{"formula": "low-density a-InGaZnO4 (ρ = 5.53 g/cm³)", "case": "Zn atom (bonded to 4 O; 3.83 Å from the defect) at interstitial H (charge -1; as H on metal; nearest metals Ga at 1.7 Å, Ga at 2.0 Å, Zn at 2.9 Å, Ga at 2.9 Å and Ga at 3.4 Å)", "xc": "HSE06 on r2SCAN geometries", "remark": "such values missed their lab check; a learned potential made the glass; usually not the lowest form at this charge; includes a lasting rearrangement of the glass", "nuclear quadrupole coupling constant C_Q of ⁶⁷Zn [MHz]": -20.6}
{"formula": "amorphous Ga-Zn oxide (Ga:Zn = 1:5)", "case": "Zn atom (bonded to 4 O; 2.49 Å from the defect) at interstitial H (charge +1; as a hydroxyl; nearest metals Zn at 2.4 Å, Zn at 2.5 Å, Zn at 2.5 Å, Zn at 2.6 Å and Zn at 2.6 Å)", "xc": "LAK on r2SCAN geometries", "remark": "such values missed their lab check; a learned potential made the glass", "nuclear quadrupole coupling constant C_Q of ⁶⁷Zn [MHz]": -21.7}